First-principles data

| Crystal | Space group | System | Method | net magnetization [Bohr magnetons per atom] |
|---|---|---|---|---|
| WCo2Pt | I4/mmm | at 5 GPa | GGA-PBEsol | 0.00 |
| cubic Laves phase Co2Ta | - | - | GGA-PBEsol | 0.19 |
| Al2FePd6 | No. 69 | - | DFT-LDA | 0.41 |
| CuAgCo2 | No. 166 | ++−− spin pattern | GGA-PBEsol | 0.00 |